Relaxed structures from a DFT study of these cases:
- a Si vacancy with added 4 H near the interface of Si3N4 on Si(001)
- a Si vacancy near the interface of Si3N4 on Si(001)

They can include metastable forms and reference structures, such as a clean host or a free molecule. Learned potentials proposed many of the starting structures, and made any amorphous part.

A periodic cell (H22N72Si162), relaxed in r2SCAN:
256
Lattice="11.5491 0 0 0 11.5491 0 0.5542 0.4135 28.1478" pbc="T T T"
N 6.867 3.533 0.026
N 11.404 5.031 0.096
Si 6.569 8.952 0.051
N 6.562 10.64 0.124
H 0.12 5.989 0.289
N 4.044 3.931 0.47
N 4.163 0.222 0.576
Si 9.72 0.46 0.801
Si 9.925 4.562 0.983
Si 9.725 8.471 0.975
Si 2.485 3.458 1.15
Si 5.649 3.797 1.216
Si 2.553 11.517 1.239
Si 2.818 7.721 1.323
Si 5.651 11.415 1.416
Si 5.214 7.831 1.545
Si 9.971 2.37 2.219
Si 2.129 5.661 2.343
Si 9.773 6.392 2.379
Si 5.889 5.806 2.509
Si 9.636 10.207 2.485
Si 5.998 1.916 2.578
Si 2.167 9.633 2.571
Si 2.27 1.801 2.705
Si 5.72 9.675 2.929
Si 8.041 2.159 3.725
Si 0.189 6.052 3.7
Si 0.205 2.144 3.787
Si 7.876 6.048 3.772
Si 0.105 9.88 3.764
Si 3.969 5.768 3.886
Si 7.828 9.845 3.952
Si 4.149 1.926 4.053
Si 3.841 9.729 4.216
Si 0.188 4.103 5.107
Si 7.933 4.075 5.115
Si 0.172 7.923 5.139
Si 0.169 0.218 5.19
Si 7.896 0.265 5.224
Si 7.855 7.883 5.241
Si 4.049 3.922 5.298
Si 3.95 7.696 5.315
Si 4.006 0.116 5.489
Si 9.834 4.05 6.511
Si 9.814 7.854 6.548
Si 9.813 0.171 6.594
Si 2.066 4.023 6.561
Si 6.021 4.024 6.556
Si 2.023 7.841 6.612
Si 5.93 7.835 6.594
Si 2.015 0.195 6.685
Si 6.013 0.179 6.678
Si 9.816 2.14 7.909
Si 5.968 5.926 7.949
Si 9.823 5.941 7.925
Si 9.809 9.762 7.946
Si 2.041 2.144 7.983
Si 5.976 2.137 7.973
Si 2.058 5.924 7.955
Si 2.069 9.761 7.973
Si 5.97 9.751 7.969
Si 4.01 2.141 9.292
Si 7.912 2.133 9.303
Si 11.688 2.137 9.344
Si 4.012 5.947 9.281
Si 7.894 5.94 9.287
Si 11.718 5.922 9.334
Si 7.885 9.734 9.329
Si 11.717 9.738 9.348
Si 4.02 9.769 9.304
Si 4.018 0.176 10.599
Si 7.887 0.173 10.6
Si 11.717 0.165 10.626
Si 11.72 4.046 10.736
Si 4.005 4.058 10.673
Si 7.879 4.057 10.681
Si 4.021 7.838 10.691
Si 7.878 7.806 10.711
Si 11.736 7.809 10.74
Si 5.951 0.208 11.929
Si 2.101 0.193 11.961
Si 5.931 4.056 12.021
Si 9.796 11.665 11.963
Si 2.118 4.054 12.088
Si 9.784 4.061 12.06
Si 2.128 7.83 12.118
Si 5.936 7.812 12.074
Si 9.795 7.775 12.084
Si 5.865 2.116 13.316
Si 9.777 2.064 13.251
Si 9.794 9.741 13.341
Si 2.113 9.848 13.344
Si 5.979 9.838 13.266
Si 2.16 2.085 13.362
Si 5.899 5.889 13.515
Si 2.15 5.914 13.575
Si 9.783 5.906 13.557
Si 7.837 1.998 14.535
Si 11.707 2.054 14.554
Si 4.086 10.054 14.597
Si 7.868 9.734 14.672
Si 11.714 9.772 14.692
Si 4.029 2.109 14.82
Si 7.806 5.829 14.906
Si 11.745 5.895 14.927
Si 4.055 5.872 15.061
Si 4.16 8.158 15.89
Si 7.867 11.701 15.947
Si 11.53 11.749 15.941
Si 7.847 3.731 16.074
Si 11.697 3.804 16.087
Si 7.759 7.853 16.133
Si 3.975 0.238 16.192
Si 11.778 7.928 16.188
Si 3.99 3.792 16.539
H 1.277 0.312 16.662
H 9.621 9.782 17.122
Si 9.679 0.714 17.298
Si 9.782 3.179 17.284
Si 9.718 8.293 17.307
Si 2.344 8.374 17.265
Si 6.012 11.685 17.339
Si 5.884 8.496 17.449
H 1.762 10.716 17.53
Si 6.149 3.198 17.639
Si 1.804 3.461 17.733
H 2.276 1.213 18.157
N 2.155 10.047 18.214
N 6.005 10.105 18.167
H 3.119 10.392 18.305
N 6.277 1.531 18.446
N 1.682 1.907 18.613
N 2.753 7.33 18.56
N 5.643 7.334 18.726
H 6.367 6.62 18.77
N 9.79 4.023 18.878
N 6.63 4.324 18.944
N 1.283 4.653 18.95
H 6.712 10.069 18.909
H 11.571 7.235 18.956
Si 4.183 6.778 19.414
N 11.169 9.912 19.38
Si 9.967 11.196 19.4
N 3.993 5.058 19.464
Si 1.354 7.303 19.582
Si 9.837 8.732 19.604
Si 8.209 4.075 19.67
Si 11.306 4.297 19.769
Si 1.234 10.138 19.834
Si 0.823 1.441 20.068
N 8.81 10.11 20.141
Si 6.421 1.672 20.203
Si 5.357 4.27 20.192
N 10.726 0.889 20.251
Si 2.438 4.889 20.303
H 10.094 1.652 20.475
N 1.694 8.735 20.549
N 7.82 2.625 20.616
N 5.1 2.676 20.696
N 0.506 2.993 20.681
N 1.657 11.549 20.754
N 1.744 6.34 20.886
H 4.035 10.223 20.894
N 9.312 7.781 20.979
N 8.377 5.063 21.085
H 6.156 8.65 21.05
N 4.175 7.153 21.186
N 10.933 5.107 21.286
N 6.009 0.554 21.51
H 6.521 5.753 21.603
Si 2.61 7.722 21.556
Si 8.38 9.236 21.602
N 5.78 5.067 21.672
Si 9.577 6.17 21.682
N 6.653 9.227 21.727
N 3.089 4.363 21.835
N 4.013 10.383 21.901
Si 8.292 3.599 21.993
Si 11.245 3.532 22.066
Si 4.898 1.787 22.159
Si 4.293 5.681 22.222
Si 2.68 11.468 22.234
Si 5.729 10.571 22.299
N 3.178 1.569 22.375
N 9.785 2.795 22.379
H 11.611 8.807 22.546
H 11.025 11.609 22.803
Si 2.506 3.099 22.855
N 11.322 7.985 23.063
N 2.429 8.082 23.135
N 0.819 3.047 23.227
N 8.984 9.551 23.235
N 9.284 6.436 23.417
N 7.993 3.819 23.709
N 5.449 2.031 23.818
Si 9.828 8.092 23.839
N 2.103 10.836 23.801
N 10.902 11.536 23.813
N 8.232 0.951 23.857
Si 9.107 2.426 23.903
N 4.224 5.941 23.923
Si 1.117 7.432 23.946
N 6.073 10.819 24.009
N 1.361 5.789 24.104
H 4.451 7.924 24.246
Si 9.24 11.09 24.184
Si 2.684 9.249 24.335
Si 6.599 0.883 24.448
N 3.086 3.524 24.39
Si 8.393 5.337 24.48
H 0.602 5.281 24.552
N 4.319 8.822 24.702
Si 11.985 2.744 24.849
Si 2.831 5.2 24.755
Si 0.809 11.543 24.775
N 7.043 6.307 24.89
Si 5.5 5.639 25.027
N 10.277 2.518 25.074
Si 4.476 2.794 25.076
N 1.419 8.436 25.34
Si 5.576 9.769 25.295
N 1.302 1.487 25.535
N 10.106 8.399 25.562
N 5.247 4.137 25.797
N 11.95 4.083 25.912
N 8.819 10.84 25.858
N 9.12 4.897 26.01
N 11.896 10.716 26.146
N 6.586 1.011 26.191
N 3.934 1.728 26.318
Si 10.306 3.73 26.253
N 6.992 8.842 26.285
Si 11.673 9.038 26.27
Si 8.828 9.228 26.361
N 2.819 5.337 26.494
Si 6.772 7.079 26.45
N 4.757 10.581 26.522
N 5.197 6.518 26.577
Si 2.315 1.717 26.943
Si 5.046 0.633 27.005
H 4.056 10.034 27.005
Si 8.01 11.941 27.035
Si 4.448 5.061 27.079
Si 1.421 4.575 27.168
H 10.248 3.258 27.633
Si 8.59 5.089 27.683
N 7.796 6.587 27.693
Si 12.005 11.08 27.827
N 9.043 1.33 27.902
N 2.063 3.179 27.941
H 2.993 8.318 28.039
N 11.611 9.252 28.033
N 2.046 11.882 27.994
H 7.763 2.98 28.119
H 8.39 7.316 28.079
N 8.851 9.004 28.069

A periodic cell (H22N72Si162, charge +1, net moment 1 μB), relaxed in r2SCAN:
256
Lattice="11.5491 0 0 0 11.5491 0 0.5542 0.4135 28.1478" pbc="T T T"
N 6.864 3.534 0.027
N 11.401 5.033 0.099
Si 6.567 8.954 0.056
N 6.559 10.642 0.128
H 0.111 5.995 0.286
N 4.041 3.934 0.473
N 4.159 0.222 0.58
Si 9.718 0.461 0.803
Si 9.922 4.562 0.985
Si 9.722 8.472 0.977
Si 2.482 3.46 1.153
Si 5.646 3.797 1.217
Si 2.55 11.517 1.241
Si 2.813 7.721 1.321
Si 5.647 11.415 1.42
Si 5.209 7.83 1.545
Si 9.969 2.371 2.218
Si 2.125 5.661 2.342
Si 9.769 6.393 2.379
Si 5.886 5.806 2.508
Si 9.632 10.208 2.486
Si 5.995 1.916 2.578
Si 2.162 9.631 2.571
Si 2.267 1.801 2.707
Si 5.715 9.673 2.93
Si 8.038 2.157 3.722
Si 0.184 6.051 3.699
Si 0.201 2.142 3.786
Si 7.872 6.047 3.77
Si 0.1 9.877 3.763
Si 3.965 5.766 3.884
Si 7.824 9.842 3.949
Si 4.147 1.924 4.053
Si 3.835 9.727 4.215
Si 0.182 4.101 5.104
Si 7.928 4.073 5.11
Si 0.166 7.92 5.136
Si 0.165 0.216 5.187
Si 7.892 0.263 5.219
Si 7.85 7.881 5.237
Si 4.044 3.92 5.295
Si 3.945 7.693 5.312
Si 4.002 0.113 5.486
Si 6.017 4.021 6.55
Si 9.827 4.046 6.505
Si 9.808 7.85 6.544
Si 9.809 0.167 6.589
Si 2.061 4.021 6.556
Si 2.017 7.838 6.607
Si 5.925 7.832 6.589
Si 2.01 0.192 6.681
Si 6.009 0.175 6.673
Si 9.81 2.136 7.902
Si 2.051 5.921 7.949
Si 5.962 5.923 7.941
Si 9.814 5.935 7.919
Si 9.803 9.759 7.94
Si 2.035 2.142 7.976
Si 5.972 2.134 7.966
Si 5.966 9.747 7.962
Si 2.063 9.758 7.967
Si 4.005 2.139 9.281
Si 7.906 2.129 9.296
Si 11.681 2.135 9.336
Si 4.006 5.943 9.27
Si 7.885 5.932 9.281
Si 11.707 5.916 9.323
Si 7.879 9.729 9.323
Si 11.71 9.734 9.341
Si 4.015 9.763 9.294
Si 4.011 0.171 10.584
Si 7.882 0.169 10.593
Si 11.706 0.162 10.616
Si 7.873 4.048 10.677
Si 11.707 4.044 10.726
Si 3.996 4.055 10.661
Si 4.015 7.832 10.68
Si 7.877 7.8 10.703
Si 11.723 7.802 10.728
Si 2.096 0.19 11.943
Si 5.939 0.203 11.917
Si 5.918 4.053 12.012
Si 9.788 11.663 11.959
Si 2.107 4.06 12.071
Si 9.775 4.061 12.057
Si 2.116 7.812 12.098
Si 5.933 7.792 12.059
Si 9.789 7.771 12.081
Si 9.765 2.062 13.244
Si 6.006 9.823 13.237
Si 2.13 2.088 13.335
Si 5.864 2.108 13.307
Si 9.791 9.74 13.335
Si 2.076 9.835 13.307
Si 5.899 5.879 13.515
Si 2.139 5.909 13.57
Si 9.778 5.904 13.556
Si 7.828 2.003 14.537
Si 11.694 2.065 14.548
Si 4.071 9.95 14.52
Si 7.867 9.719 14.673
Si 11.708 9.765 14.691
Si 3.993 2.179 14.793
Si 7.804 5.825 14.908
Si 11.739 5.896 14.926
Si 4.049 5.86 15.051
Si 4.169 8.127 15.904
Si 7.88 11.696 15.932
Si 11.546 11.753 15.923
Si 4.181 11.76 15.991
Si 7.849 3.73 16.079
Si 11.696 3.809 16.088
Si 7.771 7.846 16.141
Si 11.78 7.929 16.189
H 1.303 0.322 16.64
Si 3.988 3.813 16.564
H 9.624 9.786 17.115
Si 9.693 0.717 17.304
Si 9.784 3.183 17.291
Si 9.727 8.299 17.314
Si 2.346 8.366 17.263
Si 6.062 11.67 17.402
Si 5.899 8.479 17.458
H 1.828 10.742 17.519
Si 6.157 3.205 17.648
Si 1.799 3.479 17.74
H 2.292 1.222 18.193
N 2.203 10.061 18.198
N 5.997 10.093 18.196
H 3.176 10.353 18.338
N 6.279 1.526 18.461
N 1.693 1.921 18.617
N 2.756 7.326 18.555
N 5.643 7.322 18.725
H 6.373 6.615 18.791
N 9.788 4.025 18.879
N 6.627 4.322 18.95
N 1.277 4.664 18.951
H 11.575 7.246 18.955
H 6.655 10.04 18.981
Si 4.182 6.773 19.421
N 11.187 9.92 19.366
Si 9.98 11.199 19.409
N 3.988 5.053 19.463
Si 1.358 7.308 19.583
Si 9.848 8.738 19.612
Si 8.209 4.078 19.678
Si 11.303 4.304 19.776
Si 1.249 10.149 19.831
Si 0.832 1.451 20.08
N 8.827 10.117 20.147
N 10.736 0.899 20.247
Si 6.426 1.675 20.229
Si 5.351 4.269 20.202
Si 2.433 4.891 20.313
H 10.103 1.653 20.5
N 1.714 8.744 20.534
N 7.824 2.628 20.62
N 5.098 2.674 20.701
N 0.513 3.004 20.684
N 1.671 11.558 20.748
N 1.745 6.348 20.887
H 4.041 10.234 20.897
N 9.314 7.785 20.976
N 8.378 5.067 21.088
H 6.144 8.618 21.096
N 4.177 7.154 21.186
N 10.933 5.112 21.288
N 6.011 0.555 21.519
H 6.525 5.749 21.609
Si 2.615 7.731 21.559
Si 8.385 9.238 21.608
N 5.777 5.069 21.674
Si 9.578 6.176 21.689
N 6.657 9.236 21.722
N 3.089 4.366 21.839
N 4.016 10.386 21.905
Si 8.297 3.604 22.001
Si 11.247 3.538 22.073
Si 4.896 1.788 22.172
Si 4.293 5.684 22.232
Si 2.685 11.47 22.245
Si 5.731 10.571 22.312
N 3.177 1.573 22.379
N 9.788 2.795 22.379
H 11.61 8.831 22.577
H 11.024 11.611 22.807
Si 2.507 3.103 22.864
N 11.32 7.988 23.061
N 2.427 8.09 23.134
N 0.821 3.049 23.23
N 8.987 9.554 23.237
N 9.285 6.44 23.42
N 7.996 3.822 23.711
N 5.449 2.034 23.824
Si 9.829 8.095 23.847
N 2.102 10.838 23.803
N 10.902 11.539 23.817
N 8.232 0.954 23.859
Si 9.109 2.427 23.907
N 4.224 5.947 23.928
Si 1.116 7.435 23.947
N 6.074 10.822 24.016
N 1.362 5.791 24.102
Si 9.24 11.094 24.19
H 4.45 7.924 24.253
Si 2.684 9.252 24.342
N 3.088 3.529 24.394
Si 6.6 0.885 24.456
Si 8.393 5.341 24.487
H 0.604 5.286 24.557
N 4.319 8.826 24.701
Si 2.829 5.205 24.762
Si 0.808 11.547 24.781
Si 11.985 2.747 24.855
N 7.043 6.311 24.892
Si 5.5 5.644 25.033
N 10.278 2.522 25.077
Si 4.476 2.797 25.084
N 1.418 8.438 25.34
Si 5.576 9.769 25.304
N 1.303 1.49 25.537
N 10.105 8.402 25.566
N 5.246 4.142 25.802
N 11.95 4.089 25.912
N 8.817 10.843 25.861
N 9.12 4.9 26.013
N 11.896 10.717 26.149
N 6.584 1.014 26.196
N 3.932 1.731 26.322
Si 10.307 3.734 26.257
N 6.991 8.845 26.288
Si 11.672 9.04 26.275
Si 8.826 9.231 26.365
N 2.817 5.343 26.498
Si 6.772 7.082 26.455
N 4.753 10.583 26.525
N 5.197 6.523 26.58
Si 2.313 1.72 26.948
Si 5.044 0.635 27.01
H 4.054 10.036 27.01
Si 8.008 11.943 27.041
Si 4.446 5.066 27.084
Si 1.419 4.579 27.172
H 10.252 3.26 27.636
Si 8.587 5.09 27.687
N 7.796 6.59 27.697
Si 12.003 11.081 27.831
N 9.042 1.334 27.905
N 2.061 3.183 27.943
H 2.988 8.317 28.037
N 11.61 9.252 28.036
N 2.043 11.884 27.997
H 7.76 2.981 28.121
H 8.39 7.317 28.083
N 8.848 9.007 28.073

A periodic cell (H22N72Si162, charge +1, net moment 1 μB), relaxed in r2SCAN:
256
Lattice="11.5491 0 0 0 11.5491 0 0.5542 0.4135 28.1478" pbc="T T T"
N 6.863 3.534 0.029
N 11.403 5.032 0.103
Si 6.566 8.955 0.051
N 6.559 10.643 0.128
H 0.106 5.998 0.279
N 4.04 3.933 0.474
N 4.159 0.228 0.581
Si 9.718 0.462 0.798
Si 9.923 4.562 0.986
Si 9.722 8.473 0.973
Si 2.482 3.457 1.152
Si 5.644 3.797 1.216
Si 2.55 11.517 1.24
Si 2.817 7.719 1.319
Si 5.647 11.415 1.418
Si 5.211 7.831 1.543
Si 9.971 2.37 2.216
Si 2.127 5.659 2.339
Si 9.771 6.395 2.378
Si 5.887 5.806 2.506
Si 9.634 10.209 2.482
Si 5.997 1.914 2.576
Si 2.165 9.629 2.568
Si 2.269 1.799 2.706
Si 5.716 9.673 2.928
Si 8.04 2.155 3.718
Si 0.188 6.051 3.694
Si 0.203 2.14 3.782
Si 7.875 6.046 3.767
Si 0.103 9.877 3.757
Si 3.967 5.765 3.882
Si 7.826 9.842 3.945
Si 4.149 1.922 4.051
Si 3.838 9.725 4.214
Si 0.187 4.1 5.097
Si 7.931 4.07 5.104
Si 0.172 7.921 5.13
Si 0.169 0.214 5.183
Si 7.895 0.262 5.215
Si 7.854 7.881 5.232
Si 4.049 3.918 5.292
Si 3.95 7.691 5.31
Si 4.006 0.111 5.484
Si 2.065 4.018 6.55
Si 6.023 4.018 6.546
Si 9.832 4.042 6.495
Si 9.814 7.851 6.534
Si 9.813 0.165 6.584
Si 2.022 7.837 6.603
Si 5.932 7.83 6.588
Si 2.014 0.191 6.677
Si 6.014 0.173 6.67
Si 9.818 2.135 7.895
Si 2.054 5.919 7.941
Si 5.97 5.919 7.94
Si 9.819 5.934 7.9
Si 9.811 9.757 7.934
Si 2.041 2.14 7.972
Si 5.98 2.132 7.963
Si 5.975 9.746 7.961
Si 2.069 9.756 7.963
Si 4.011 2.139 9.277
Si 7.917 2.129 9.29
Si 11.688 2.132 9.332
Si 4.009 5.941 9.262
Si 7.901 5.929 9.271
Si 11.705 5.912 9.307
Si 7.891 9.727 9.319
Si 11.718 9.73 9.337
Si 4.021 9.759 9.29
Si 4.021 0.169 10.578
Si 7.907 0.169 10.586
Si 11.719 0.159 10.614
Si 7.892 4.049 10.67
Si 11.708 4.045 10.714
Si 4 4.055 10.656
Si 4.015 7.827 10.675
Si 7.889 7.794 10.694
Si 11.718 7.791 10.714
Si 2.11 0.184 11.942
Si 5.96 0.202 11.896
Si 5.934 4.076 11.992
Si 5.942 7.781 12.042
Si 9.808 11.659 11.964
Si 2.103 4.07 12.059
Si 9.791 4.053 12.062
Si 2.105 7.789 12.083
Si 9.795 7.766 12.082
Si 6.037 9.816 13.203
Si 2.135 2.099 13.318
Si 5.912 2.125 13.26
Si 9.819 2.05 13.26
Si 9.819 9.738 13.342
Si 2.054 9.81 13.285
Si 5.901 5.884 13.523
Si 2.135 5.903 13.58
Si 9.792 5.897 13.553
Si 4.087 9.838 14.438
Si 7.857 2.038 14.516
Si 11.74 2.03 14.604
Si 4.051 2.273 14.71
Si 7.88 9.684 14.659
Si 11.722 9.746 14.728
Si 7.817 5.829 14.9
Si 11.737 5.902 14.938
Si 4.05 5.877 15.069
Si 3.803 11.766 15.691
Si 7.87 11.696 15.852
Si 4.151 8.136 15.964
Si 11.489 11.724 15.966
Si 7.872 3.741 16.082
Si 11.702 3.811 16.093
Si 7.811 7.833 16.15
Si 11.833 7.913 16.223
H 2.413 0.251 16.267
Si 3.996 3.808 16.585
H 4.658 11.743 17.01
H 9.644 9.784 17.102
Si 9.642 0.696 17.329
Si 9.792 3.169 17.301
Si 9.764 8.302 17.328
Si 2.362 8.52 17.356
Si 5.945 8.467 17.452
H 1.755 10.739 17.54
Si 6.31 11.648 17.535
Si 6.188 3.22 17.653
Si 1.786 3.442 17.744
H 2.184 1.139 18.166
N 2.117 10.053 18.202
N 6.148 10.077 18.196
N 6.355 1.519 18.5
N 1.628 1.876 18.584
N 2.772 7.347 18.553
N 5.647 7.356 18.742
N 9.794 4.015 18.886
H 11.591 7.231 18.946
N 6.644 4.314 18.961
N 1.294 4.634 18.954
H 6.449 6.796 19.013
H 6.46 9.973 19.164
Si 4.181 6.792 19.417
N 4.002 5.063 19.455
N 11.146 9.922 19.456
Si 9.949 11.183 19.46
Si 1.371 7.325 19.577
Si 9.831 8.746 19.637
Si 8.222 4.076 19.695
Si 11.316 4.297 19.782
Si 1.279 10.144 19.752
Si 0.801 1.431 20.084
N 10.692 0.92 20.243
Si 5.356 4.273 20.203
N 8.775 10.115 20.171
Si 6.446 1.682 20.275
Si 2.448 4.897 20.303
H 10.063 1.685 20.466
N 1.693 8.749 20.542
N 7.836 2.632 20.647
N 5.103 2.673 20.699
N 0.509 2.991 20.689
N 1.636 11.556 20.745
N 1.76 6.35 20.873
H 4.017 10.244 20.88
N 9.284 7.778 20.988
N 8.382 5.069 21.1
N 4.188 7.16 21.191
N 10.939 5.112 21.289
H 6.058 8.5 21.288
N 6.008 0.553 21.535
Si 2.615 7.745 21.548
H 6.538 5.735 21.626
Si 8.348 9.225 21.618
N 5.777 5.068 21.678
Si 9.585 6.177 21.699
N 6.618 9.232 21.725
N 3.095 4.367 21.833
N 3.994 10.393 21.89
Si 8.302 3.614 22.022
Si 11.25 3.535 22.077
Si 4.88 1.787 22.175
Si 4.291 5.688 22.233
Si 2.653 11.471 22.22
Si 5.701 10.569 22.318
N 3.165 1.573 22.374
N 9.79 2.808 22.399
H 11.603 8.795 22.52
H 11.022 11.584 22.805
Si 2.504 3.106 22.861
N 11.313 7.981 23.052
N 2.427 8.085 23.13
N 0.82 3.052 23.235
N 8.969 9.548 23.242
N 9.285 6.435 23.429
N 7.99 3.821 23.728
N 5.441 2.038 23.823
Si 9.826 8.096 23.844
N 2.091 10.839 23.795
N 10.893 11.536 23.815
N 8.224 0.954 23.861
Si 9.107 2.424 23.92
N 4.224 5.948 23.93
Si 1.113 7.434 23.937
N 6.053 10.828 24.021
N 1.36 5.791 24.101
Si 9.231 11.091 24.188
H 4.434 7.918 24.272
Si 2.674 9.255 24.331
N 3.086 3.532 24.392
Si 6.591 0.887 24.455
Si 8.393 5.341 24.497
H 0.601 5.286 24.551
N 4.309 8.83 24.702
Si 2.827 5.207 24.761
Si 0.802 11.545 24.776
Si 11.983 2.746 24.858
N 7.042 6.311 24.897
Si 5.499 5.643 25.035
N 10.276 2.516 25.09
Si 4.471 2.8 25.084
N 1.411 8.437 25.332
Si 5.564 9.771 25.307
N 1.299 1.488 25.537
N 10.103 8.403 25.564
N 5.245 4.141 25.805
N 11.948 4.089 25.914
N 8.813 10.844 25.861
N 9.122 4.9 26.022
N 11.894 10.717 26.148
N 6.58 1.016 26.197
N 3.929 1.732 26.322
Si 10.307 3.733 26.264
N 6.987 8.846 26.29
Si 11.67 9.04 26.27
Si 8.824 9.232 26.362
N 2.816 5.343 26.499
Si 6.77 7.083 26.458
N 4.75 10.583 26.535
N 5.194 6.523 26.583
Si 2.31 1.718 26.946
Si 5.041 0.638 27.01
H 4.041 10.042 27.013
Si 8.006 11.945 27.039
Si 4.444 5.066 27.084
Si 1.419 4.578 27.172
H 10.258 3.264 27.646
Si 8.586 5.091 27.692
N 7.792 6.59 27.702
Si 12.003 11.079 27.827
N 9.039 1.336 27.904
N 2.059 3.181 27.944
H 2.992 8.315 28.035
N 11.61 9.251 28.034
N 2.042 11.883 27.997
H 7.76 2.981 28.12
H 8.389 7.319 28.084
N 8.848 9.007 28.07
